Calculated properties

We ran r²SCAN+rVV10//rev-vdW-DF2 on incoming Si atom adsorbed on Mo(110) with 10.7 Si per nm² already on the surface (1.12 nm² cell) (remark: the same calculation in rev-vdW-DF2 missed its lab check on clean surfaces; an adsorbed state may be short-lived) and found that its formation energy (against SiH4(g) and H2(g)) is -0.74 eV and its change in adsorption energy from the clean surface (positive if weaker) is 0.46 eV.
When dissociative electron attachment to gas-phase CF2Br yielding CF2⁻ + Br is calculated with ωB97M-V//ωB97X-D3(BJ) (remark: not checked against measurements), the thermochemical threshold energy at 0 K is 1.11 eV.
We ran rev-vdW-DF2 on r²SCAN+rVV10 geometries on the reaction Si-O + NH3 → Si-NH2 + H-O of one molecule with one Si-O bond in amorphous SiO2 with one OH group to six Si (modelled as Si36O75H6) (at one 1.62 Å bond picked for a low product, with the attacked Si bonded to 4 O, and the leaving O to 2 Si at an angle of 152° to the bond) (remark: not checked against measurements; the glass is a bond-switching model) and found that its energy of the molecule beside the bond before it reacts (relative to the free gas and the empty glass) is -0.76 eV.
We ran r2SCAN on F(N)–As(N) in GaN (charge 0) and found that its Bader charge of N (mean over 3 atoms 4.4 Å from the defect's centre) is -1.60 e.
We ran r2SCAN on an O atom (bonded to 2 In, 1 Ga and 1 Zn; 2.53 Å from the defect) at an O vacancy holding one H (charge -1; as H on metal; the missing O was bonded to 2 In and 2 Ga; nearest metals In at 2.0 Å, In at 2.3 Å, Ga at 2.3 Å, Ga at 2.3 Å and In at 2.9 Å) in amorphous InGaZnO_x (In/Ga/Zn molar ratio 3/2/1) (remark: such values missed their lab check; a learned potential made the glass; it may ionize in a larger cell; metals trap two of the electrons, and in HSE06 such forms are almost never as stable as charge +1) and found that its quadrupole coupling C_Q of ¹⁷O is 2.37 MHz and its field-gradient asymmetry η is 0.48.
We ran RPBE//rev-vdW-DF2 on CH3CCHCCH3* → CH3CCH* + CH3C* on Al/Ni-terminated NiAl(110) and found that its activation barrier from the adsorbed reactant is 0.70 eV.
We ran harmonic transition-state theory on r²SCAN+rVV10//rev-vdW-DF2 on the surface reaction cyclo[C(C(C)(CH3))CHCHC(CO)CHCH](a) → cyclo[C(C(C)(CH3))CHCHC(C)CHCH](a) + O(a) on the Ru(10-11) facet (remark: the same calculation in rev-vdW-DF2 missed its lab check on barriers) and found that its log10 of the forward rate constant in s⁻¹ (200 °C) is 1.5, its log10 of the forward rate constant in s⁻¹ (300 °C) is 3.5, its log10 of the forward rate constant in s⁻¹ (400 °C) is 5.0 and its log10 of the backward rate constant in s⁻¹ (300 °C, per site at unit coverages) is -1.6.
We ran HSE06 on Au(Si)–Al(Si) in Si (net spin 2 μB at charge 0 and 1 μB at charge -1) (remark: the spin is unsure; from an extrapolated curve; such barriers missed their lab check, and real ones can be far lower) and found that its classical capture barrier from the configuration-coordinate curves (electron capture at charge 0) is 0.33 eV and its classical capture barrier from the configuration-coordinate curves (hole capture at charge -1) is 0.38 eV.
We ran LAK on r²SCAN geometries on an O atom (bonded to 2 In and 1 Ga; 2.67 Å from the defect) at an O vacancy holding two H (charge 0; as two H on metals; the missing O was bonded to 3 In and 1 Zn; nearest metals In at 2.1 Å, Zn at 2.3 Å, In at 2.5 Å, In at 2.6 Å and Zn at 3.4 Å) in amorphous InGaZnO_x (In/Ga/Zn molar ratio 1/1/2) (remark: such values missed their lab check; a learned potential made the glass; includes a lasting rearrangement of the glass) and found that its quadrupole coupling C_Q of ¹⁷O is 4.83 MHz.
We ran PBEsol on the band of the torsion of OH bonded to Si (2 modes per cell) at the reacting site after the step O-H* + Hf(OMe)4 → O-Hf(OMe)3* + MeOH on Q³ α-cristobalite SiO2(101) surface (4.9 SiOH nm⁻²) (1.6 nm² cell) (remark: not checked against measurements; the product may have lower forms; rough, from few k-points) and found that its infrared intensity (per cell, summed over both in-plane directions) is 30 km/mol.
We ran scalar-relativistic r²SCAN on a two-atom system of uncharged Mg and Sb in free space (lowest electronic state found, spin-unrestricted) and found that its expectation value of S² (2 Å apart) is 0.79, its expectation value of S² (2.2 Å apart) is 0.81, its expectation value of S² (2.4 Å apart) is 0.84 and its expectation value of S² (2.6 Å apart) is 3.76.
We ran HSE06 on r²SCAN+rVV10 geometries on wurtzite Al0.75Sc0.25N co-doped with Ca (4.17% of cation sites) and Zr (4.17% of cation sites) (stress-free, one quasi-random Al32Sc12Zr2Ca2N48 cell, uniform polarization reversal through the layered hexagonal structure) (remark: not checked against measurements) and found that its switching barrier is 100.0 meV per formula unit.
When a surface Ti atom (bonded to 8 Si, and to 2 F and W of the adsorbate; 0.2 Å above the adsorbate-free surface's top heavy atom) beside intact adsorbed WF6 on bare, unpassivated (001) surface of the C54 polymorph of TiSi2 (coverage 0.64 per nm²) is calculated with r²SCAN ΔSCF on r²SCAN+rVV10 geometries (remark: its lab check passed, but had no case like this; the thin slab distorts; the surface is metastable, as it has a lower form; its calibration, in a metal, may not carry over; at best metastable, as a reacted form is lower), the core-level Ti 2p3/2 binding energy (from the Fermi level, calibrated to one measured line) is 454.39 eV.
When wurtzite GaN with Be on 8.33% of the cation sites and Ti on 8.33% of the cation sites (stress-free, one quasi-random Ga40Be4Ti4N48 cell) is calculated with LDA (remark: not checked against measurements), the longitudinal sound speed along c at open circuit is 8.03 km/s.
When one Y atom on free-standing monolayer 1H-TaS2 with one S vacancy in the upper face is calculated with r²SCAN+rVV10 on rev-vdW-DF2 geometries (remark: this method missed its lab check; noisy, as this method makes the sheet falsely magnetic), the binding energy (at its deepest site, against the free atom, positive if bound) is 5.97 eV, the energy relative to the free atom (at the transition state for passing through) is -2.56 eV, the energy relative to an adatom on the pristine sheet (at its deepest site) is 0.55 eV and the energy relative to an adatom on the pristine sheet (at the transition state for passing through) is 3.96 eV.
When H-for-O substitution in the amorphous Al2O3 layer of an Mo(110)-electrode stack (0.9 Å from the electrode's outer plane at interface 1, at a site bonded to 1 Al + 3 Mo, 8.9×10¹³ per cm²) is calculated with HSE06 (remark: one site in one model; the defect moves or rebonds away from this site), the number of Bader electrons that the electrode gains from the defect is 0.52 and the Bader charge of the H atom is -0.51 e.
When the fragmentation of a C6 chain adsorbed on Al-terminated RuAl(100) into 2 surface-bound CCC species (chain-C6: a chain of bare carbon atoms) is calculated with rev-vdW-DF2 (remark: not checked against measurements), the reaction energy (each species adsorbed separately) is 1.29 eV.
When an O atom (of a hydroxyl; neighbours Zn at 1.94 Å (which has 5 O), In at 2.41 Å (5 O); H at 0.971 Å; 0.97 Å from the defect) at interstitial H (charge -1; as a hydroxyl; nearest metals Zn at 2.3 Å, Ga at 2.3 Å, In at 2.5 Å, Ga at 2.8 Å and In at 2.8 Å) in a-InGaZnO4 (cooling rate 3 K/ps) is calculated with r²SCAN ΔSCF (remark: a learned potential made the glass; it may ionize in a larger cell; metals trap two of the electrons, and in HSE06 such forms are almost never as stable as charge +1; without the cell's charged background, about 0.2 eV higher per unit of positive charge), the core-level O 1s binding-energy shift (relative to its element's mean in the defect-free film) is 0.36 eV.
We ran PBE0-D3(BJ)//ωB97X-D3(BJ) on the gas-phase ion-pair formation e⁻ + AlBr3(PMe3) → AlBr3⁻ + PMe3⁺ + e⁻ (remark: not checked against measurements) and found that its thermochemical threshold energy at 0 K is 7.69 eV.
We ran PBE0-D3(BJ)/SMD//B3LYP-D4 on the aqueous cleavage of the Si-C bond of Si(OSiH3)(OH)2-CH3 (a cluster model of a low-k organosilicate) by OH⁻ (3 further explicit waters, etchant at 1 mol/L, associative path) (remark: this method missed its lab check) and found that its Gibbs energy of the reactant complex relative to the separated reactants (25 °C) is -8.6 kJ/mol, its Gibbs energy of the first transition state relative to the separated reactants (Si-O forms and H transfer, 25 °C) is 57.4 kJ/mol, its Gibbs energy of the intermediate relative to the separated reactants (adduct, 25 °C) is 33.7 kJ/mol, its Gibbs energy of the second transition state relative to the separated reactants (Si-C breaks and H transfer, 25 °C) is 126.6 kJ/mol and its Gibbs energy of the product complex relative to the separated reactants (25 °C) is -94.8 kJ/mol.
We ran HSE06 (partly with r²SCAN force constants) + T-matrix and Boltzmann transport on the Y(B) defect in cubic BP (neutral, Y relaxed off the site, 1e20 defects/cm³) (remark: the same calculation in r2SCAN missed its lab check; from a small supercell, whose images affect the defect strongly) and found that its mean phonon-defect scattering rate from the force-constant change alone (1.5 THz) is 0.24 ns⁻¹, its mean phonon-defect scattering rate from the force-constant change alone (2 THz) is 0.85 ns⁻¹, its mean phonon-defect scattering rate from the force-constant change alone (3 THz) is 24 ns⁻¹, its mean phonon-defect scattering rate from the force-constant change alone (4 THz) is 35 ns⁻¹, its mean phonon-defect scattering rate from the force-constant change alone (6 THz) is 130 ns⁻¹ and its mean phonon-defect scattering rate from the force-constant change alone (8 THz) is 150 ns⁻¹.
When the protonolysis reaction ZrF4(g) + N2H4(g) → Zr(NH2NH)F3(g) + HF(g) is calculated with transition-state theory with Eckart tunneling on PW6B95-D3(BJ)//ωB97X-D3(BJ) (remark: the same calculation in ωB97M-V missed its lab check on rates), the log10 of the rate constant in cm³ molecule⁻¹ s⁻¹ (100 °C, high-pressure limit) is -19.1, the log10 of the rate constant in cm³ molecule⁻¹ s⁻¹ (200 °C, high-pressure limit) is -17.9, the log10 of the rate constant in cm³ molecule⁻¹ s⁻¹ (300 °C, high-pressure limit) is -17.1 and the log10 of the rate constant in cm³ molecule⁻¹ s⁻¹ (400 °C, high-pressure limit) is -16.5.
When the reaction chain-C6* → CCCC* + C2* on Al-terminated θ-CuAl2(001) (chain-C6: a chain of bare carbon atoms) is calculated with r²SCAN+rVV10//rev-vdW-DF2 (remark: the same calculation in rev-vdW-DF2 missed its lab check; the surface itself rearranges), the activation barrier from the adsorbed reactant is 1.48 eV.
We ran LDA on TiO2 (anatase, 8 f.u.) with La on 1 of the Ti sites and Cl on 1 of the O sites (lowest arrangement found, stress-free, space group Cm, the ideal anatase cell's axes a ≤ b) (remark: not checked against measurements; the anatase cell is partly reconstructed; its symmetry isn't settled) and found that its lattice constant a is 3.720 Å, its lattice constant b is 4.092 Å, its lattice constant c is 9.883 Å, its volume per formula unit is 37.51 Å³ and its largest deviation of a cell angle from 90° is 4.2 degrees.